Simulation summary

| crystal | symmetry | case | functional | remark | result |
|---|---|---|---|---|---|
| hydroxylated α-quartz SiO₂(0001) (9.7 geminal silanols/nm²) | - | ordered monolayer of the aminosilane C14H16F17NSi (O-H* + R-SiMe2(NMe2) → O-SiMe2R* + HNMe2, R = 1H,1H,2H,2H-perfluorodecyl), surface density 2.44 molecules per nm², 2 in each cell | optB88-vdW on rev-vdW-DF2 geometries | not checked against measurements | monolayer formation energy per molecule from the uncoated substrate and the vapor (negative values favorable) -1.61 eV |
| reaction Mo(CH2CHCH2)Cp(CO)2* → Mo(CH2CHCH2)Cp(CO)* + CO* on Mo(110) precovered with 4.6 O per nm² | - | A = 1.75 nm² | RPBE//rev-vdW-DF2 | - | barrier height from the adsorbed reactant to the transition state 0.19 eV; apparent activation energy relative to the gas-phase reactant -1.39 eV; transition-state destabilisation relative to the clean surface, both energies referenced to the gas (positive = less stable) 0.54 eV |
| adsorbed Al(CH₃)₃ on Ru(0001) | - | - | detailed balance with unit sticking on optB88-vdW//rev-vdW-DF2 | the same calculation in rev-vdW-DF2 missed its lab check on binding energies; some starts fell apart, so it may be short-lived | base-10 logarithm of the desorption rate constant in s⁻¹ at 200 °C 0.1; base-10 logarithm of the desorption rate constant in s⁻¹ at 300 °C 3.3; base-10 logarithm of the desorption rate constant in s⁻¹ at 400 °C 5.5 |
| beta-Ga₂O₃ | C2/m, #12 | substitutional Ir impurity at the Ga site (Ir_{Ga}), Wyckoff position 4i, 6-fold coordinated by O, average bond length 2.00 Å | r2SCAN with HSE06 band edges | such peaks were too low in GaN | vertical emission energy for radiative hole capture by the 0 state 1.71 eV |
| gaseous CHCCHCCF2 | - | N₂ bath gas at 100 Pa, reactant at 10 Pa | unimolecular rate theory on r2SCAN-D4//PBE0-D3(BJ) | the same calculation in ωB97M-V missed its lab check on main-group rates; faster routes may be missing | log10 of the upper limit to the total single-step unimolecular decomposition rate in s⁻¹ at 100 °C -25.9; log10 of the upper limit to the total single-step unimolecular decomposition rate in s⁻¹ at 200 °C -16.8; log10 of the upper limit to the total single-step unimolecular decomposition rate in s⁻¹ at 300 °C -10.9; log10 of the upper limit to the total single-step unimolecular decomposition rate in s⁻¹ at 400 °C -6.8; lower bound on the temperature at which the total one-step unimolecular decomposition rate reaches 0.01 s⁻¹ 570 °C |
| amorphous InGaZnO4 of low density (5.24 g/cm³) | - | In atom (neighbours O at 2.15, 2.21, 2.25, 2.30 and 2.48 Å; H at 1.76 Å; nearest metal Zn at 2.91 Å; 1.76 Å from the defect) at an O vacancy holding two H (charge 0; as two H on metals; the missing O was bonded to 2 Ga and 1 Zn; nearest metals Ga at 1.7 Å, Ga at 1.9 Å, Zn at 3.4 Å, In at 3.9 Å and Ga at 4.1 Å) | r²SCAN | not checked against measurements; a learned potential made the glass; with the core hole its sign may differ | initial-state In 1s core-level shift (CLS) from the mean In binding energy in the defect-free film 0.10 eV; initial-state indium 1s core-electron binding energy minus that of the same atom without the defect -0.45 eV |
| clean Si0.25Ge0.75(001)-2×1 | - | band of the Si-H stretch of SiH3 bonded to Si (the lower in wavenumber of 2 such; one mode per cell) at the reacting site after the step Si2H6(g) → Si2H5* + H* (at the two atoms of one dimer (bare Si and bare Si)), simulation cell of 2.5 nm² | GGA-PBEsol | not checked against measurements; the product may have lower forms; rough, from few k-points | IR band intensity per simulation cell (sum over both field directions parallel to the surface) 1200 km/mol |
| SiH₂(ads) on TiN(111) with NH termination, one NH on every next nitrogen lattice site | - | undissociated, 1.08 molecules/nm² | vdW-DF2 | an idealized termination | shortest Si-N bond length between adsorbate and surface 1.76 Å |
| H/Si(001)-(2×1) with one Sn atom at the nearest like surface site not directly bonded to the active site | - | reaction H* + H* → H2(g) (recombinative desorption) at the two atoms of one dimer (Si-H and Si-H), surface supercell of 2.36 nm² | r2SCAN+rVV10 | not checked against measurements | ΔE_rxn (separated products) 2.21 eV; reaction energy, final state = products on the surface before desorption 2.16 eV; desorption energy E_des (gaseous product) 0.05 eV |
| perovskite-structured SrTiO₃ | - | epitaxial (110) film at 0% misfit strain, R3c symmetry, a_pc ≤ b_pc, single-domain state at 0 K, strain held fixed | GGA-PBEsol | the same calculation in r2SCAN+rVV10 missed its lab check; a very soft mode makes the permittivity uncertain normal to the film; functionals disagree over twofold along one direction; functionals disagree on how polar it is; the cell is polar, so this may be a frozen ferroelectric's response; its symmetry isn't settled; omits the quantum motion that keeps real SrTiO3 non-polar | average total (electronic + ionic) dielectric constant 300; static k value in the film thickness direction 227; static dielectric tensor component ε_aa 266; static ε_r along b 274; static relative permittivity along the c axis 360 |
| the reaction COOH* → CO* + OH* on Mo/N-terminated β-Mo2N(001) | - | - | RPBE//rev-vdW-DF2 | not checked against measurements | reaction energy relative to isolated adsorbed species, without coadsorbate interactions -0.67 eV |
| zinc-blende InSb | F4̄3m, #216 | substitutional C impurity at the In site (C_{In}) | HSE | a further charge may be stable; this method missed its lab check | most positive stable charge 1 e; minimum stable charge q_min 0.00 e |
| the aqueous cleavage of the Ga-Sb bond of Ga(OH)2(H2O)-SbH2 (a cluster model of GaSb) by HCl | - | 3 further explicit waters, etchant at 1 mol/L, its parts already together, a path on which the metal first binds the new group | ωB97M-V/SMD//B3LYP-D4 | this method missed its lab check; includes the metal's uptake of water; the metal may hold too few waters | Gibbs free energy change from the separated reactants to the product complex at 25 °C -30.3 kJ/mol |
| Si(110) slab with the remaining surface sites capped by H atoms | - | reaction SiF4(g) → SiF3* + F* (dissociative adsorption) at two bonded surface atoms (bare Si and bare Si), simulation cell of area 1.25 nm² | transition-state theory on RPBE//r2SCAN+rVV10 | r2SCAN+rVV10 missed its lab check on barriers | log10 reaction rate (s⁻¹ per free site, from the gas, 1 Torr, 400 °C) -4.5; log10 reaction rate (s⁻¹ per free site, from the gas, 1 Torr, 600 °C) -2.9; log10 reaction rate (s⁻¹ per free site, from the gas, 1 Torr, 800 °C) -1.9; log10 reaction rate (s⁻¹ per free site, from the gas, 1 Torr, 1000 °C) -1.2 |
| reaction Ti(N(CH3)2)2Cl* + AlH(CH3)2Cl* → Ti(N(CH3)2)2(CH3)Cl* + AlH(CH3)Cl* on Al-terminated γ-TiAl(110) | - | - | harmonic transition-state theory on rev-vdW-DF2 | this method missed its lab check on barriers; a bond is so stretched that an adsorbate may be little more than its pieces; a lower path, on which other bonds change too, may exist; the barrier may be far too high, as the path may not begin at the reactant's lowest pose | 200 °C forward rate constant per site at unit coverages, log10(k/s⁻¹) -4.2; 300 °C forward rate constant per site at unit coverages, log10(k/s⁻¹) -1.3; 400 °C forward rate constant per site at unit coverages, log10(k/s⁻¹) 0.7 |
| wurtzite GaN with Sc on 66.7% of the cation sites | - | stress-free, one quasi-random Sc32Ga16N48 cell, single domain | r2SCAN+rVV10 | - | frozen-ion piezoelectric stress coefficient e33 -0.27 C/m2; internal-strain contribution to the piezoelectric constant e33 5.33 C/m2; clamped-ion component C33 of the elastic tensor 304 GPa |
| Zn in place of one Ir atom 4.4 Å below the Al/Ir-terminated IrAl(110) surface | - | - | r2SCAN+rVV10 on rescaled rev-vdW-DF2 geometries | the same calculation in rev-vdW-DF2 missed its lab check on pure metals | E_sub (Zn replacing Ir, solid Zn and Ir as references) 2.13 eV |
| zinc-blende Ge₀.₅Si₀.₅ | - | substitutional Ta impurity at the Ge site (Ta_{Ge}), ordered approximant, q = -1 defect with 2 unpaired e⁻, 1E20 defects/cc, free-carrier scattering not included | PBEsol (partly with r2SCAN force constants) + T-matrix and Boltzmann transport | the same calculation in r2SCAN missed its lab check on dopants that give free carriers; leaves out scattering by the defect's spin or reorientation; from a small supercell, whose images affect the defect strongly; the real, disordered material conducts heat much less well | phonon heat conductivity at a temperature of 200 K 47.5 W/mK; phonon heat conductivity at a temperature of 400 K 28.2 W/mK; phonon heat conductivity at a temperature of 600 K 21.0 W/mK |
| amorphous HfO2 with 6.7 OH per nm² | - | surface Hf atom (bonded to 6 O, and to O of the adsorbate; 3.1 Å below the adsorbate-free surface's top heavy atom; one of 2 alike) beside adsorbed atomic O, coverage 0.84 per nm² | HSE06 ΔSCF on r2SCAN+rVV10 geometries | its lab check passed, but had no case like this; one small patch, and a learned potential made the glass; its calibration, in a metal, may not carry over; a bond of the surface opens; less sure for a transition metal in a compound | hafnium 4f7/2 ionisation energy referred to the adsorbate-free surface's vacuum level after calibration against a single measured line 20.76 eV |
| potassium–strontium neutral-atom pair in isolation | - | collision treated classically, repulsive wall only, lowest state found, as a function of relative translational energy | scalar-relativistic r2SCAN | not checked against measurements | momentum-transport cross section for collisions at 100 eV 4.53 Å²; momentum-transport cross section for collisions at 300 eV 2.58 Å²; momentum-transport cross section for collisions at 1000 eV 1.24 Å²; momentum-transport cross section for collisions at 3000 eV 0.592 Å² |
| monoclinic Cu-Al compound CuAl | C2/m, #12 | randomly distributed Al_Cu substitutional defects, 6% of Cu sites, equivalent to 3.0 per 100 total lattice sites, no thermal vibrations, isotropic average | r2SCAN + Kubo-Greenwood on PBEsol geometries | not checked against measurements; the extrapolation to zero broadening is over 20% unsure | residual electrical resistivity 9.0 uOhm cm; ρ_res/c (c = defect concentration) 3.0 μΩ cm per % of sites |
| argutite (GeO₂) | - | substitutional F impurity at the O site (F_{O}), global-minimum configuration found for each charge state | DD-r2SCAN | not checked against measurements | lowest principal value of the defect elastic dipole, q = +1, Fermi energy at the valence-band maximum (expansion positive) -4.5 eV; middle principal elastic dipole moment at charge +1, Fermi level at VBM (sign convention: positive expands the crystal) 3.1 eV; highest principal component of the elastic dipole tensor, P_max (charge state +1, Fermi level at the valence band maximum, positive for expansion of the host) 9.7 eV |
| cubic Rh | Fm3̄m, #225 | tensile axis ∥ [110], all other σ_ij = 0 | RPBE | - | true stress at 1% elongation 3.59 GPa; true stress at 2.5% elongation 8.22 GPa; true stress at 5% elongation 13.9 GPa; true stress at 7.5% elongation 17.0 GPa; true stress at 8.8% elongation 17.7 GPa; true stress at 10% elongation 17.9 GPa |
| gas-phase reaction Ru(cod)(CO)3 → Ru(CO)3 + cod | - | cod: 1,5-cyclooctadiene | a collision-limit estimate on ωB97M(2)//PBE0-D3(BJ) with Lindemann falloff | not checked against measurements | log k upper limit (base 10, k in s⁻¹) at 300 °C and 100 Pa N₂ -4.6 |
| the gas-phase dissociation TaCl4(OEt)⁺ → TaCl4⁺ + OEt | - | - | ωB97M-V//ωB97X-D3(BJ) | not checked against measurements; a structure keeps a stray imaginary mode | 0 K dissociation energy 1.51 eV |
| reaction AlCpI* → AlI* + (Cp)* on Al-terminated θ-CuAl2(001) | - | - | rev-vdW-DF2 | this method missed its lab check | barrier height from the adsorbed reactant to the transition state 0.23 eV |
| B replacing Al at the 180° (213̄0) DW in wurtzite-phase AlN | - | defect of charge 0, one per 81 Å² of domain wall, -2% biaxial strain at right angles to the polar axis, IDB* advancing by moving its pre-existing kinks (one every 2½ cells) | LDA on r2SCAN+rVV10 geometries | not checked against measurements | barrier to the wall stepping through the defect in the more favourable direction 0.920 eV; energy barrier for the DW to step through the point defect, hard direction of motion 0.925 eV; highest overall energy barrier for domain-wall motion past the defect in the easier direction 1.496 eV; overall energy barrier for the domain wall to pass the defect, harder direction 1.496 eV; pristine-wall migration barrier for the same area of wall 1.209 eV |
| Si(NH₂)F₂-NHSiH₃ + H₃O⁺ acid hydrolysis reaction in water (Si–N cleavage, silicon nitride cluster model) | - | 3 additional explicit water molecules, 1 M etchant, associative mechanism | r2SCAN-D4/SMD//B3LYP-D4 | this method missed its lab check; in ωB97M-V/SMD it lies below a neighboring minimum, so is no barrier from that side | ΔG‡(TS2, H transfer) measured from the separated reactants at 25 °C -20.4 kJ/mol |
| antiparallel bilayer of InSe in AbbA BaaB stacking | - | stacking listed bottom to top, anions in uppercase | optB86b-vdW | not checked against measurements | absolute VBM position (referenced to the vacuum above) -5.842 eV; CB edge position vs. top vacuum level -4.787 eV |
| amorphous silicon oxycarbide with 9% C and no H (modelled as Si42C10O64) | - | one Kr atom, at one cell's lowest site, centred 3.46 Å from the nearest atom of the undisturbed glass, closest contacts Kr to O 3.47 Å and Kr to O 3.49 Å | r2SCAN+rVV10 | not checked against measurements; the glass is a bond-switching model | incorporation energy relative to the isolated gas species (negative if bound) -0.34 eV; zero-point energy correction to the solution energy 0.01 eV |
| amorphous indium gallium zinc oxide with an atomic ratio of In:Ga:Zn = 3:1:2 | - | O atom (bonded to 3 In and 1 Ga; to 2 In and 1 Zn without the defect; 3.95 Å from the defect) at interstitial H (charge -1; as a hydroxyl; nearest metals In at 2.6 Å, In at 2.7 Å, In at 3.0 Å, In at 3.0 Å and In at 3.1 Å) | r²SCAN | such values missed their lab check; a learned potential made the glass; the structure isn't a minimum in HSE06; it may ionize in a larger cell; metals trap two of the electrons, and in HSE06 such forms are almost never as stable as charge +1; includes a lasting rearrangement of the glass | ¹⁷O C_Q -3.00 MHz; EFG tensor asymmetry 0.87 |
| Ti at the Σ3 (112)[1-10] symmetric tilt grain boundary in fcc Al | - | substituting for Al 1.1 Å from the boundary plane, one solute atom per 0.78 nm² | r²SCAN | this method missed its lab check; may depend on the cell's size | solute binding energy relative to a substitutional site in bulk Al, negative if bound -0.16 eV |